Calculated properties

PET-OMat-S (machine-learned potential) gives inverse Heusler Fe$_2$CoAl a lowest zone-center optical phonon frequency (negative if imaginary) of 233.9 cm-1.
DFT-PBEsol predicts that Ru$_2$CuAl$_3$ [Cmmm] has a lowest zone-center optical phonon frequency (negative if imaginary) of 132.7 cm-1.